With r2SCAN, we obtain for LaNi2Ge2 [I4/mmm, no. 139] (remark: doubtful: it includes the strain energy of another functional's geometry) a heat of formation of -0.7 eV/atom. Calculations on GeSSe [P3m1] with PBE+D3(BJ) yield a heat of formation of -0.2 eV/atom. With PET-OMAD-S (machine-learned potential), we obtain for HfVB2 [Pmn21, no. 31] a heat of formation of -0.8 eV/atom. Calculations on IrPtSi2 [Pmn21, no. 31] with PBEsol (remark: doubtful: it includes the strain energy of another functional's geometry) yield a heat of formation of -0.8 eV/atom. Calculations on Zr3Nb3C4 [P3m1, no. 156] with PET-OMat-S (machine-learned potential) yield a heat of formation of -0.6 eV/atom. When SnS2 (berndtite, P-3m1) is measured, the formation enthalpy is -40 kcal/mol. With r2SCAN+D3(BJ), we obtain for 4H-SnS2 a heat of formation of -0.6 eV/atom. Calculations on NaScCrO4 [P21, no. 4] with PBE+U yield a heat of formation of -2.7 eV/atom. Calculations on HfSnO4 [P-4m2] with AM05 (remark: doubtful: it includes the strain energy of another functional's geometry) yield a heat of formation of -2.5 eV/atom. Calculations on HfNbZr2S8 [C222, no. 21] with PBEsol (remark: doubtful: it includes the strain energy of another functional's geometry) yield a heat of formation of -1.3 eV/atom. Calculations on TiSi2C3 [P63mc, no. 186] with PBEsol (remark: doubtful: it includes the strain energy of another functional's geometry) yield a heat of formation of -0.1 eV/atom. With PBE, we obtain for TbFeNi2Sn2 [Amm2, no. 38] a heat of formation of -0.3 eV/atom. With PBE, we obtain for GeSiS4 [I-4, no. 82] (remark: doubtful: it includes the strain energy of another functional's geometry) a heat of formation of -0.5 eV/atom. With PBE+U, we obtain for CsMnSe2O8 [C2, no. 5] a heat of formation of -1.5 eV/atom. Calculations on MgPbS2 [Pmmn, no. 59] with LDA yield a heat of formation of -1.1 eV/atom. With rev-vdW-DF2, we obtain for TaWS4 [P-6m2, no. 187] a heat of formation of -1.1 eV/atom. Calculations on SbI4 [Imma] with PBEsol+D3(BJ) (remark: doubtful: it includes the strain energy of another functional's geometry) yield a heat of formation of -0.6 eV/atom. Calculations on HfMnGa2 [Cmmm, no. 65] with PBEsol yield a heat of formation of -0.3 eV/atom. Calculations on Ca2TiSnO6 [Pmm2, no. 25] with PBEsol (remark: doubtful: it includes the strain energy of another functional's geometry) yield a heat of formation of -2.7 eV/atom. As measured, TaS2 (phase not stated) has a formation enthalpy of -84.6 kcal/mol, or -1.22 eV/atom (298 K). Calculations on TaS2 [R-3m, no. 166] with optB88-vdW (remark: doubtful: it includes the strain energy of another functional's geometry) yield a heat of formation of -1.3 eV/atom. With SevenNet-l3i5 (machine-learned potential), we obtain for Pb2SnTiO6 [Fm-3m, no. 225] a heat of formation of -1.8 eV/atom. Calculations on ScNbS4 [I-4] with r2SCAN+D3(BJ) yield a heat of formation of -1.3 eV/atom. With PET-OMAD-S (machine-learned potential), we obtain for Pb4SnSe5 [I4/mmm, no. 139] a heat of formation of -0.5 eV/atom. With r2SCAN, we obtain for TaNbCN [P3m1, no. 156] a heat of formation of -0.9 eV/atom. With PET-OMat-S (machine-learned potential), we obtain for Pt3Ni3Pb2 [P-4m2] a heat of formation of 0.0 eV/atom.